{"formula": "Al2Ga2PAs2Sb", "sg": "Cm", "case": "2 + 2 superlattice", "xc": "PBE", "G_VRH [GPa]": 38.03, "Young's modulus (Voigt–Reuss–Hill average) [GPa]": 94.55, "ν_VRH": 0.243, "H_V (empirical estimate) [GPa]": 5.742, "isotropic aggregate V_P [km/s]": 5.161, "transverse acoustic velocity v_T in polycrystalline form [km/s]": 3.007}
{"formula": "In2AlBN4", "sg": "No. 156", "case": "m/n superlattice, m = 1, n = 1", "xc": "GW (G0W0@PBE)", "calculated band gap E_g [eV]": 1.2}